Calculated properties

TS of the ligand exchange SiCl₄(g) + Al(C₂H₅)₃(g) → SiCl₃CH₂CH₃(g) + Al(C₂H₅)₂Cl(g), on the singlet potential energy surface
functional: ωB97X-D3(BJ)
magnitude of the imaginary frequency: 181 cm-1
total Hirshfeld charge on the first reactant's atoms: 0.05 e

bare (0001)-oriented cobalt surface, C atom (in C2H5S; bonded to 2 H, C and S) of the adsorbed product of the step EtSH → SEt* + H* (EtSH dissociates at a bond to H), adsorption density 1.19 nm⁻²
functional: PBEsol ΔSCF on r²SCAN+rVV10 geometries
remark: its lab check passed, but had no case like this; the product may have lower forms
core-level C 1s binding energy (from the Fermi level, calibrated to one measured line): 284.82 eV

pristine NiSi(010) in the Pnma setting with b as the smallest lattice parameter, Cl atom (in Cl3Ti; bonded to Ti, and to Si of the surface; one of 2 alike) of reacted TiCl4 (split into Cl3Ti (on Ni and Si) and Cl (on Si)), adsorption density 0.89 nm⁻²
functional: RPBE ΔSCF on r²SCAN+rVV10 geometries
remark: its lab check passed, but had no case like this; the thin slab distorts; the surface is metastable, as it has a lower form; other products may be lower
core-level Cl 2p3/2 binding energy (from the Fermi level, calibrated to one measured line): 198.91 eV

bare InP(110), surface In atom (bonded to 3 P, and to O of the adsorbate; 0.5 Å below the adsorbate-free surface's top heavy atom) beside intact adsorbed acetic acid, coverage 0.68 per nm²
functional: r²SCAN+rVV10
shortest bond length In-P: 2.53 Å
longest bond length In-P: 2.54 Å
bond length In-O (to the adsorbate): 2.26 Å

surface reaction CH₂CCH* + O* ⟶ CH₂CC* + OH* on the Cu(111) slab
functional: rev-vdW-DF2
remark: this method missed its lab check
activation barrier from the separately adsorbed reactants: 0.78 eV

cleavage of hydrogen from surface-bound C₂H₆, with C₂H₅ and H both staying adsorbed, on C54-TiSi₂(111) terminated by silicon
functional: harmonic transition-state theory on RPBE//rev-vdW-DF2
remark: the reactant is unbound in this method, so this means little
log10 of the forward rate constant in s⁻¹ (200 °C): -6.1
log10 of the forward rate constant in s⁻¹ (300 °C): -3.2
log10 of the forward rate constant in s⁻¹ (400 °C): -1.1

m-hafnia, point defect Si(Hf), spin-polarized, total moment 0 μB at charge state 0 and 1 μB at charge state -1, not the lowest-energy structure but a metastable one at charge state 0
functional: HISS
remark: other motions may carry the capture; one vibration describes it poorly; the host also self-traps holes; from an extrapolated curve; such barriers missed their lab check, and real ones can be far lower
Marcus capture barrier (hole capture at charge -1): 0.63 eV

gas-phase dissociative ionization e⁻ + SiH(OEt) → SiH + OEt⁺ (rearranged) + 2 e⁻
functional: PBE0-D3(BJ)//ωB97X-D3(BJ)
remark: not checked against measurements
thermochemical threshold energy at 0 K: 10.81 eV

InP (F-43m) with Si on 6.25% of the P sites (1.2×10²¹ cm⁻³), periodic array of neutral dopants, at the undoped r2SCAN+rVV10 lattice, no spin-orbit coupling
functional: r2SCAN
remark: not checked against measurements
number of free holes per dopant: 1

Pd2Be (I4/mmm)
functional: r²SCAN + Boltzmann transport
remark: this method missed its lab check
phonon-limited resistivity at 373 K (along a): 3.82 μΩ cm
phonon-limited resistivity at 373 K (along c): 6.25 μΩ cm
phonon-limited resistivity at 373 K (averaged over directions): 4.39 μΩ cm

interstitial H near the a-HfO₂/a-Al₂O₃ interface, site in a-HfO₂ at 4.5 Å from interface no. 2, bound to 1 O in the +1 state and to 2 Hf in the -1 state
functional: HISS
remark: one site in one model; shallow levels aren't counted
stable charge with the Fermi level at the VBM of amorphous HfO2: 1 e
stable charge with the Fermi level at the CBM of amorphous HfO2: -1 e

protolytic elimination of H₂ from SiH₂Cl₂ + (CH₃)₂NNH₂ to form SiHCl₂NHN(CH₃)₂ in the gas phase
functional: PBE0-D3(BJ)//ωB97X-D3(BJ)
reaction enthalpy at 298 K: -64.5 kJ/mol

bond-switching model of amorphous SiO₂ at normal density, one CO molecule, one amorphous cell, at its Si7O7 ring bottleneck, nearest atom 2.18 Å from the center in the gas-free matrix, minimum penetrant–matrix distance C–O 2.46 Å
functional: transition-state theory on r²SCAN+rVV10
remark: not checked against measurements; the glass is a bond-switching model; uncertain by an order of magnitude or more; a real film may be far more permeable
log10 of the permeability in mol/(m s Pa) (that cell's, dilute gas, 25 °C): -32.1
log10 of the permeability in mol/(m s Pa) (that cell's, dilute gas, 200 °C): -26.0
log10 of the permeability in mol/(m s Pa) (that cell's, dilute gas, 400 °C): -22.8
log10 of the permeability in mol/(m s Pa) (that cell's, dilute gas, 900 °C): -19.5

W (110), bare, AlCl3 adsorbed on a full inhibitor layer of aniline (bound by aniline → C6H6N* + ½ H2; 2.0 per nm²), 1.48 nm² surface unit cell
functional: rev-vdW-DF2//r²SCAN+rVV10
remark: not checked against measurements
molecular adsorption energy (negative if bound): -2.51 eV

gaseous TiF(OH), name: fluoro(hydroxo)titanium
functional: B2GP-PLYP-D3(BJ)//ωB97X-D3(BJ)
remark: the singlet is spin-contaminated, so the true gap is probably about twice this
electronic energy of the singlet relative to the triplet: 0.39 eV

silicon carbide (P6₃mc), 1/3[21̄1̄0](0001) slip, 4H stacking, shuffle set, equibiaxially stretched by 2% in the plane
functional: PBEsol on r²SCAN geometries
remark: not checked against measurements
unstable stacking fault energy (relaxed only along the normal): 3918 mJ/m²

solid Al(C7H9O2)3 (C7H9O2 has SMILES CC(=O)C1=C([O-])CCC1), molecular solid crystallizing in P21/c, primitive cell containing 4 formula units
functional: r²SCAN+rVV10//rev-vdW-DF2
remark: the same calculation in rev-vdW-DF2 missed its lab check on differences between like compounds
static sublimation energy (no vibrations): 196.0 kJ/mol
sublimation enthalpy at 298 K (estimated as the static energy minus 2RT): 191.0 kJ/mol

3rd TS of Si-O scission in SiO₂ wet etching (etchant HF, water solvent, cluster model SiF₃-OSi(OH)₃), 3 further explicit waters, etchant at 1 mol/L, associative path; at this point: H transfer
functional: ωB97M-V/SMD//B3LYP-D4
Si-O Wiberg bond order (bond to the leaving group): 0.45
intrinsic atomic orbital charge on the central Si: 1.99 e
intrinsic atomic orbital charge on the leaving O: -0.92 e

atomic Mo adsorbed on Mo(110) precovered with 10.7 F per nm², 1.12 nm² cell
functional: optB88-vdW//rev-vdW-DF2
remark: the same calculation in rev-vdW-DF2 missed its lab check on clean surfaces; the layer rearranges into a higher form than its reference, and a lower one may exist; the layer has a lower arrangement that the search missed
formation energy (against Mo(s)): 1.53 eV
change in adsorption energy from the clean surface (positive if weaker): 0.50 eV

silicon nitride wet-etch step in which aqueous H₃O⁺ breaks the Si-N bond of the model cluster Si(NH₂)₂F-NHSiH₃ by acid hydrolysis, 3 additional explicit water molecules, 1 M etchant, associative mechanism
functional: ωB97M-V/C-PCM//B3LYP-D4
remark: this method missed its lab check
Gibbs energy of the reactant complex relative to the separated reactants (25 °C): -9.7 kJ/mol
Gibbs energy of the first transition state relative to the separated reactants (Si-O forms, 25 °C): 5.2 kJ/mol
Gibbs energy of the first intermediate relative to the separated reactants (adduct, 25 °C): -9.3 kJ/mol
Gibbs energy of the second transition state relative to the separated reactants (H transfer, 25 °C): -5.9 kJ/mol
Gibbs energy of the second intermediate relative to the separated reactants (adduct, 25 °C): -10.7 kJ/mol
Gibbs energy of the third intermediate relative to the separated reactants (adduct, 25 °C): -65.1 kJ/mol

GaN (P63mc), wurtzite structure, under a constant hydrostatic tension of 2 GPa, in tension along [0001], other stresses relaxed, stress and strain counted from the hydrostatic state
functional: r2SCAN
strain enthalpy (at 1% tensile strain): 1.2 meV/atom
strain enthalpy (at 2.5% tensile strain): 7.9 meV/atom
strain enthalpy (at 5% tensile strain): 30.7 meV/atom
strain enthalpy (at 7.5% tensile strain): 67.1 meV/atom
strain enthalpy (at 10% tensile strain): 114.3 meV/atom
strain enthalpy (at 12.5% tensile strain): 168.5 meV/atom

polar orthorhombic (Pca21) HfO2 with Ba on 3.12% of the cation sites and compensating vacancies on 1.56% of the O sites, (111) film at -2% biaxial strain, one quasi-random Hf31BaO63 cell, uniform polarization reversal with the polar and spacer layers swapping roles
functional: LDA
remark: the same calculation in r2SCAN+rVV10 missed its lab check; real films switch at far lower fields
intrinsic coercive field from the path's steepest slope (forward): 13.5 MV/cm
intrinsic coercive field from the path's steepest slope (backward): 7.8 MV/cm

gaseous CH3OO, name: methylperoxyl radical
functional: B2GP-PLYP-D3(BJ)//ωB97X-D3(BJ)
adiabatic electron affinity: 1.07 eV

hydroxylated monoclinic ZrO2(-111), with 4.5 bridging OH per nm², reaction O-H* + Ru(PhEt)(Et-chd) → O-Ru(PhEt)(Et-chd·H)* (Ru(PhEt)(Et-chd) = (1-ethyl-1,4-cyclohexadiene)(ethylbenzene)ruthenium), 1.33 nm² cell, gas at 10 Pa
functional: transition-state theory on optB88-vdW//r²SCAN+rVV10
remark: r2SCAN+rVV10 missed its lab check on sticking probabilities; a lower path may exist; the product can fall back, so it assumes a further step that takes 1 s; with estimated vibrations
log10 of the net rate per site in s⁻¹, ignoring competing reactions (150 °C): -11.3
log10 of the net rate per site in s⁻¹, ignoring competing reactions (250 °C): -12.0
log10 of the net rate per site in s⁻¹, ignoring competing reactions (350 °C): -12.6
log10 of the net rate per site in s⁻¹, ignoring competing reactions (450 °C): -13.0

polar o-phase (Pca21) Hf₀.₅Zr₀.₅O₂ (100) film with 2 layers of metal ions and vacuum on both sides, polar c axis, alternating Hf/Zr planes, 2 × (O → 2 F) per 26 Å² surface cell on each side
functional: HSE06 on r²SCAN+rVV10 geometries
remark: not checked against measurements; the k-mesh can miss a band edge
ionisation energy (polarization's positive face): 10.69 eV
ionisation energy (polarization's negative face): 10.64 eV
electron affinity (polarization's positive face): 4.45 eV
electron affinity (polarization's negative face): 4.40 eV
theoretical band gap (counting any surface states): 6.24 eV

otherwise clean Si(001)-2×1, reaction SiCl2* → SiCl* + Cl* (decomposition of an adsorbed fragment; the group's Cl moves to a surface Si atom that is bonded to its site) bridging neighbouring atoms of two dimers in one row (Si and Si), 2.36 nm² cell
functional: rev-vdW-DF2//r²SCAN+rVV10
remark: r2SCAN+rVV10 missed its lab check on barriers; a state with two lone dangling bonds may have a lower, spin-polarized form; the saddle covers only part of the step
activation barrier: 0.27 eV
reverse barrier: 0.73 eV

isolated neutral Hf–Ir diatomic system, lowest electronic state found, head-on collision, vs. center-of-mass energy
functional: scalar-relativistic ωB97M-V
remark: not checked against measurements
distance of closest approach (at 300 eV): 0.981 Å
distance of closest approach (at 1000 eV): 0.759 Å
distance of closest approach (at 3000 eV): 0.578 Å

reaction IrF* → Ir* + F* on Ir(111) precovered with 3.9 CO per nm², 1.03 nm² surface supercell
functional: rev-vdW-DF2
Ir-F distance in the transition state (breaking bond): 2.21 Å
magnitude of the transition state's imaginary frequency (rigid slab): 6 cm-1
net Bader charge on the adsorbate in the transition state: -0.39 e
zero-point correction to the forward barrier: -0.02 eV

Ca₂Ge₃Li (Pnnm), r2SCAN-optimized geometry with lattice parameters c < a < b
functional: LAK
mean Fermi velocity: 6.30 ×10⁵ m/s

amorphous In-Ga-Zn oxide (In:Ga:Zn = 1:1:4), O atom (bonded to 1 In and 3 Zn; 3.99 Å from the defect) at interstitial H (charge -1; as H on metal; nearest metals Zn at 1.7 Å, In at 1.9 Å, Zn at 2.5 Å, In at 2.9 Å and Zn at 3.2 Å)
functional: LAK on r²SCAN geometries
remark: such values missed their lab check; a learned potential made the glass; usually not the lowest form at this charge
quadrupole coupling C_Q of ¹⁷O: -0.91 MHz

self-trapped holes (peroxide, charge state +2) in amorphous In-Ga-O (In:Ga = 2:1), on atoms up to a few Å from a valence-band-edge O atom initially bound to Ga at 1.88 Å and to In at 2.09 and 2.55 Å
functional: HISS
remark: a learned potential made the glass; not checked against measurements, and a related check on crystals missed; one site in one model
transition level below conduction band (+2/0): 1.59 eV
transition level above valence band (+2/0): 1.70 eV

low-density a-InGaZnO₄ (ρ = 4.75 g/cm³), Zn atom (bonded to 3 O at 1.80 to 1.97 Å), pristine, quenched model 6
functional: HSE06 on r²SCAN geometries
remark: such values missed their lab check; a learned potential made the glass
quadrupole coupling C_Q of ⁶⁷Zn: 53.0 MHz